DFT results

pristine Rh(111), surface Rh atom (bonded to H and 9 Rh, and to Si of the adsorbate; 0.1 Å above the adsorbate-free surface's top heavy atom) beside reacted SiHCl3 (split into Cl2Si (on Rh), H (on Rh) and Cl (on Rh)), surface coverage 1.01 nm⁻² / RPBE ΔSCF on r²SCAN+rVV10 geometries (remark: its lab check passed, but had no case like this; other products may be lower) / Rh 3d5/2 core-level binding energy (CLBE, Fermi-level reference, aligned to one measured peak): 307.10 eV / Rh 3d5/2 CLS relative to the substrate component: -0.12 eV
SiO₂(101) (α-cristobalite, 4.9 single silanols/nm²), band of the bend of OH bonded to Si (mixed with the Si-O stretch of OH bonded to Si; motion of the slab's own bonds; one mode per cell) at the reacting site before the step O-H* + Ru(EtCp)(dmpd) → O-Ru(dmpd)* + EtCpH (dmpd = 2,4-dimethylpentadienyl), 1.6 nm² supercell / r²SCAN+rVV10 (remark: such values missed their lab check in r2SCAN+rVV10) / harmonic vibrational wavenumber ν̃: 983 cm-1
wurtzite AlN in P63mc, Hf on Al's site next to Ti on Al's site, charge 0, spin 1, about C1 symmetry, nucleus: N with 3 Al at 1.88 to 1.90 Å and 1 Hf at 2.09 Å, 4.8 Å from the atom with the most spin / DFT-HSE06 / a_iso(¹⁴N): 3.08 MHz / dipolar hyperfine coupling T of ¹⁴N (A∥ = A_iso + 2T): 0.60 MHz / e²Qq/h (¹⁴N): -0.82 MHz / asymmetry parameter of the electric-field-gradient (EFG) tensor: 0.07 / spin density integrated over the atom's Voronoi cell: 0.027 electrons / integrated s spin density inside the atomic PAW sphere: 0.002 electrons
orthorhombic Ni₂Si in Pnma, Sᵢ, a further low-energy position, S adjacent to 5 Ni and 2 Si, 1.54 Å off the closest undisplaced Si site / DFT-r2SCAN / S LVM energy (lowest of 3 modes, fixed host): 45 meV / S vibrational energy ħω (middle of three modes, frozen host lattice): 47 meV / highest S vibrational frequency ħω in the rigid-lattice approximation: 54 meV
wurtzite Zn0.67Mg0.33O with Ca on 16.7% of the cation sites, stress-free, one quasi-random Zn24Mg16Ca8O48 cell / r²SCAN+rVV10 / V per cation: 24.89 Å^3 / c/a: 1.538 / average internal parameter u: 0.3943
elementary reaction MoF₆(ads) + SiI₃(ads) → MoF₅(ads) + SiFI₃(ads) on Si-terminated hex-MoSi₂(101̄1) / RPBE//rev-vdW-DF2 (remark: this method puts whole depositions too far uphill; the surface itself rearranges; an adsorbate has partly split) / energy of reaction with all species adsorbed separately: -0.14 eV
amorphous HfO₂ with 6.7 OH groups/nm², C atom (bonded to 3 H and B; one of 3 alike) of intact adsorbed BMe3, surface coverage 0.84 nm⁻² / HSE06 ΔSCF on r²SCAN+rVV10 geometries (remark: its lab check passed, but had no case like this; one small patch, and a learned potential made the glass) / BE(C 1s) relative to E_vac of the surface prior to adsorption (single-line experimental calibration): 287.49 eV
CH₃CH₂CH₂(ads) → CH₃CH₂CH(ads) + H(ads) on Ti₅Si₃(0001) with mixed Si/Ti termination / rev-vdW-DF2 (remark: this method missed its lab check; the program warned about an electronic state; the barrier may be too low, as DFT didn't follow the whole path) / forward barrier Ea,fwd, referenced to the adsorbed reactant: 0.98 eV
beta-Ga2O3 in C2/m, S on O's site next to a vacancy of Ga, on the Ga site with 4 O neighbours at a mean 1.84 Å and the O site with 3 Ga neighbours at a mean 1.87 Å, net spin 0 μB at charge +3 and 1 μB at charge +2 / DFT-HSE06 (remark: it has rearranged away from the named sites; the same atoms are lower as another defect; one charge is never the lowest (negative U); one vibration describes it poorly; the host also self-traps holes; such barriers missed their lab check, and real ones can be far lower) / classical hole trapping barrier from configuration-coordinate potential energy curves, defect charge +2 before capture: 0.65 eV
reaction SiH₄* → SiH₃* + H* on Co/Si-terminated CoSi(100) precovered with 1.9 (EtCp) per nm², 1.56 nm² surface supercell / optB88-vdW//rev-vdW-DF2 (remark: the same calculation in rev-vdW-DF2 missed its lab check on clean surfaces' barriers; it may split as it lands; the saddle has no imaginary mode on a rigid slab; the saddle is mainly another motion than the bond's breaking) / forward barrier Ea,fwd, referenced to the adsorbed reactant: 0.14 eV
β-Si₃N₄ in P6₃/m, nearest-neighbor O_N–Hᵢ pair, 3-fold Si-coordinated N site, mean distance 1.73 Å, total magnetic moment 1 μB for q = -1 and 0 μB for q = -2, metastable configuration for q = -2 / DFT-r2SCAN (remark: one charge is never the lowest (negative U); the pair isn't bound at some charges; from an extrapolated curve; such barriers missed their lab check, and real ones can be far lower) / Marcus barrier for conduction-band electron capture by the -1 charge state: 0.34 eV / classical hole trapping barrier from configuration-coordinate potential energy curves, defect charge -2 before capture: 1.40 eV / Eb (Marcus), hole capture, q = -2: 1.24 eV
Si(100)-2×1 surface with one NH₂ and one H per dimer and all NH₂ groups aligned on one side of the row, reaction N-H* + Ti(NMe2)4 → N-Ti(NMe2)3* + HNMe2 (first ligand exchange), 1.18 nm² surface cell / r²SCAN+rVV10 (remark: not checked against measurements) / initial-state adsorption energy ΔE_ads (negative if energetically favourable): -0.73 eV / reaction energy from separated reactants to separated products: -0.55 eV / energy of reaction with all products still adsorbed, relative to the isolated reactants: -0.67 eV / gaseous product desorption energy: 0.12 eV
Ti at the Σ5 (310)[001] symmetric tilt grain boundary in bcc W, substituting for W, 1.26 solute atoms per nm² / DFT-r2SCAN (remark: the solute's site lies off the boundary plane) / closest Ti-W approach: 2.56 Å / Ti solute Bader net charge: 1.22 e / GB expansion along the plane normal, referenced to the clean GB: -0.01 Å
amorphous ternary oxide containing indium and zinc in a mole ratio of 1 to 3, O atom (bonded to 2 In and 2 Zn; to 1 In and 3 Zn without the defect; 2.84 Å from the defect) at interstitial H (charge -1; as a hydroxyl; nearest metals Zn at 2.5 Å, Zn at 2.6 Å, Zn at 2.7 Å, Zn at 2.7 Å and Zn at 2.8 Å) / LAK on r²SCAN geometries (remark: such values missed their lab check; a learned potential made the glass; it may ionize in a larger cell; metals trap two of the electrons, and in HSE06 such forms are almost never as stable as charge +1; includes a lasting rearrangement of the glass) / nuclear quadrupole coupling constant C_Q of ¹⁷O: -0.56 MHz
ZrO₂ in the antipolar Pbca structure, dual-substituted on the cation sublattice with 6.25% Ba and 6.25% W, zero pressure, one Zr₂₈Ba₂W₂O₆₄ SQS / r²SCAN+rVV10 (remark: not checked against measurements) / pseudocubic lattice parameter, shortest axis: 5.086 Å / intermediate edge length of the pseudocubic cell: 5.131 Å / max(apc, bpc, cpc): 5.280 Å
O interstitial in a metal–insulator–metal stack of amorphous Al₂O₃ with Ru(0001) electrodes, 3.6 Å from the electrode's outer plane at interface 1, in the amorphous Al₂O₃, 10.5×10¹³ per cm² / DFT-HSE06 (remark: one site in one model; the defect moves or rebonds away from this site; includes a wider rearrangement of the stack; run without spin; only one void was searched; not checked against measurements) / E_form (EF = electrode Fermi level, μ referenced to molecular O₂): -3.08 eV
HfZrO4 in P21, interstitial P, an ordered alloy / DD-RSH-CAM (remark: the guest may have taken a host atom's site; this charge state isn't settled) / nearest-neighbor P-Hf distance (charge state -5): 2.42 Å
N₂H₄ on unpassivated, bare Ni(111), undissociated, 1.20 molecules/nm² / vdW-DF2 (remark: the same calculation in r2SCAN+rVV10 missed its lab check) / electronic adsorption energy ΔE_ads, exothermic negative: -0.83 eV
amorphous TiO2, reaction Ti-O + CH3OH → Ti-OCH3 + H-O of one molecule with one Ti-O bond, at one 1.97 Å bond picked as typical, with the attacked Ti bonded to 6 O, and the leaving O to 3 Ti at angles of 102° and 145° to the bond / rev-vdW-DF2 on r²SCAN+rVV10 geometries (remark: barely checked against measurements; a learned potential made the glass; other bonds change too; probably about 0.2 eV too low, to judge by coupled cluster on molecules; the search is unsure in glasses with a metal; the attacked bond doesn't fully break) / E(TS) − E(free molecule) − E(empty glass): 3.61 eV
amorphous ternary oxide containing gallium and zinc in a mole ratio of 1 to 5, O atom (bonded to 5 Zn at 2.01 to 2.13 Å), pristine, quenched model 3 / DFT-r2SCAN (remark: such values missed their lab check; a learned potential made the glass) / nuclear quadrupole coupling constant C_Q of ¹⁷O: 2.49 MHz / EFG tensor asymmetry: 0.41
cubic C in Fd3̄m, I_C, q = +2, S = 1/2, no scattering by free electrons or holes / HSE06 (partly with r²SCAN force constants) + T-matrix and Boltzmann transport (remark: the same calculation in r2SCAN missed its lab check on dopants that give free carriers; leaves out scattering by the defect's spin or reorientation; rough, as it's largely extrapolated to long waves; from a small supercell, whose images affect the defect strongly) / phonon thermal conductivity at 300 K and a defect density of 1 × 10²¹ cm⁻³: 80.4 W m⁻¹ K⁻¹
nitrogen-on-oxygen substitutional defect in InGaZnO₄ (amorphous), charge +1, as N bonded to an O, with O bonded to In at 2.12 Å, In at 2.16 Å, and N bonded to Ga at 1.95 Å, Ga at 1.96 Å, In at 2.27 Å / DFT-r2SCAN (remark: a learned potential made the glass) / R_O-N: 1.519 Å / harmonic wavenumber of the highest localised defect vibration (host immobilised): 777 cm-1 / q_Bader of that O: -0.88 e / q_Bader of that N: -0.92 e
ZnTe in F-43m, Ge on Te's site, charge -2, no free-carrier scattering / HSE06 (partly with r²SCAN force constants) + T-matrix and Boltzmann transport (remark: the same calculation in r2SCAN missed its lab check on dopants that give free carriers; the defect's scattering is probably a little low; the change in the bonds probably reaches beyond the atoms calculated) / critical defect concentration for a 10% drop in κL at 300 K: 4.4e+19 cm^-3 / critical defect concentration for a 50% drop in κL at 300 K: 5.9e+20 cm^-3
abstraction WCl₆(g) + GeH₃(g) → WCl₅(g) + GeH₃Cl(g) / ωB97X-D3(BJ) / internuclear separation of the reacting W–Cl bond in the first reactant: 2.27 Å / MBO(W–Cl) for the reacting bond in the first reactant: 1.17 / W partial charge in the first reactant (Hirshfeld scheme): 0.57 e
pristine Co(0001), surface Co atom (bonded to 9 Co, and to Mo of the adsorbate; 0.1 Å below the adsorbate-free surface's top heavy atom) beside the adsorbed product of the step MoO2Cl2 → MoO2Cl* + Cl*, surface coverage 1.19 nm⁻² / PBEsol ΔSCF on r²SCAN+rVV10 geometries (remark: its lab check passed, but had no case like this; its calibration, in a metal, may not carry over; the product may have lower forms; about the mean of a spin-split line) / Co 2p3/2 core-level binding energy (CLBE, Fermi-level reference, aligned to one measured peak): 778.50 eV
interstitial oxygen in amorphous indium gallium zinc oxide (In:Ga:Zn = 1:3:2), site whose relaxed q = 0 state is a peroxy group, bonds in Å: first O to Ga 1.88 and Zn 2.05, second O to Zn 2.13 and In 2.21 / HSE06 (relaxed in HSE06) (remark: a learned potential made the glass; not checked against measurements, and a related check on crystals missed; one site in one model; includes a lasting rearrangement of the glass) / Ec − ε(0/−): 0.64 eV / Ec − ε(−/2−): 1.56 eV / ε(0/2−) − Ev: 1.75 eV / ε(0/−) − Ev: 2.21 eV / ε(−/2−) − Ev: 1.29 eV
Pt/Ta(110) (single adatom, 3% biaxial tensile strain) / r²SCAN+rVV10 (remark: the program warned about an electronic state) / minimum adatom–Ta distance in the ground-state adsorption geometry: 2.54 Å / adsorption height at the most stable site, measured from the clean surface's topmost atom: 1.78 Å / Bader partial charge at the energetically preferred site: -1.10 e / adatom spin moment magnitude (Hirshfeld) at the preferred adsorption site: 0.00 μB
Si₂H₆(a) → SiH₃SiH₂(a) + H(a) on Si-terminated Mo₃Si(110) predosed to a coverage of 8.9 Cl atoms/nm², 1.35 nm² surface supercell / RPBE//rev-vdW-DF2 (remark: the layer rearranges into a higher form than its reference, and a lower one may exist; no saddle, and the path may rise further) / maximum energy along the proposed path relative to the separately adsorbed products: 0.56 eV / apparent barrier along the proposed path, referenced to the gas-phase reactant: 2.24 eV
an N dangling bond (backed by two Si) near the interface of Si2N2O on Si(001), 4.7 Å into the amorphous Si2N2O from interface 2, total charge 0, reaction: N• + H2 → N-H + H / DFT-r2SCAN (remark: one path at one site in one model; the released atom ends up bonded, not free; not checked against measurements) / back-reaction barrier, Eb,rev: 1.02 eV
amorphous Ga-Zn oxide (Ga:Zn = 5:1), O atom (bonded to 2 Ga and 1 Zn; 3.34 Å from the defect) at an O vacancy (charge +2; the missing O was bonded to 3 Ga; nearest metals Ga at 1.7 Å, Ga at 2.4 Å, Ga at 2.7 Å, Ga at 2.9 Å and Ga at 3.2 Å) / HSE06 on r²SCAN geometries (remark: such values missed their lab check; a learned potential made the glass) / nuclear quadrupole coupling constant C_Q of ¹⁷O: 4.82 MHz
polar orthorhombic (Pca21) HfO2 with Sn on 6.25% of the cation sites, clamped to the polar phase's (001) plane at -2% biaxial strain, in its own lowest orientation, one quasi-random Hf30Sn2O64 cell / DFT-PBEsol (remark: not checked against measurements) / calculated energy gap (counting any defect levels): 3.79 eV
O-vacancy defect near the interface of an amorphous ZrO₂ film on amorphous SiO₂, interface 2, depth 5.6 Å into a-SiO₂, first shell of 2 Si, Fermi energy at the a-ZrO₂ VBM, molecular O₂ as reference / DFT-HSE06 (remark: one site in one model; includes a wider rearrangement of the stack; not checked against measurements) / formation energy of the defect with charge q = +1: 2.69 eV